Simulation summary

formula, symmetry, theory, D(E) averaged from about 0.2 eV below to about 0.2 eV above E_F [states/eV per atom]
Hf₃Nb₃C₄, "P3m1, #156", rSCAN, 0.594